Simulation summary

Mn (manganese metal) (Fm-3m, No. 225), neutral interstitial C, 27-atom cell, from the pure elements
functional: optB88-vdW
remark: doubtful: it includes the strain energy of another functional's geometry
formation energy: -0.25 eV

CoZn (P63/mmc)
functional: PET-OMat-S (machine-learned potential)
lowest optical phonon at the zone centre (negative if imaginary): 89.12 cm⁻¹

ordered Hf0.5Zr0.5O2(100) surface (Pmmn, No. 59), 7.2 Å film
functional: DFT-PBEsol
mean distance to the nearest neighbour: 2.006 Å
distance between the film's outermost nuclei: 5.688 Å
shortest distance between two atoms: 1.985 Å

SnGe2STe2(010) surface (Cm, No. 8), 8.4 Å film
functional: DFT-PBE
electron affinity: 3.94 eV

NbSi5C6 (P3m1, No. 156)
functional: DFT-PBE
lattice constant a: 3.134 Å
lattice constant c: 15.74 Å

InAl4P2As3 (R3m), (11-20) surface, 4.0 Å film
functional: DFT-PBEsol
mean distance to the nearest neighbour: 2.368 Å
distance between the film's outermost nuclei: 2.939 Å
shortest distance between two atoms: 2.295 Å

Zr4S4Te3Se, sheet
functional: DFT-PBE
remark: doubtful
work function: 4.79 eV

Ga4Te2SeS (P3m1, No. 156), neutral Se vacancy defect (site 1 of 2), 48-atom cell
functional: PBE+D3(BJ)
mean outward shift of the defect site's first shell of neighbours: -0.397 Å
largest shift of a host atom: 0.397 Å

MnFe6(001) surface (C2/m, No. 12), 5.6 Å film
functional: MEAM (force field)
surface energy: 2.30 J/m²

ordered Cd0.5Hg0.5S (P3m1, No. 156), neutral S interstitial, 36-atom cell, from the pure elements
functional: revPBE
remark: doubtful: it includes the strain energy of another functional's geometry
formation energy: 1.99 eV

HfN (hafnium mononitride) (P6_3/mmc, No. 194), (10-10) surface plane, 10.9 Å film
functional: vdW-DF2
density of states within about 0.2 eV of the Fermi level: 0.373 states/eV per atom

MnCoCuAl (P4mm)
functional: SevenNet-l3i5 (machine-learned potential)
remark: not the ground state
volume: 12.2 Å³ per atom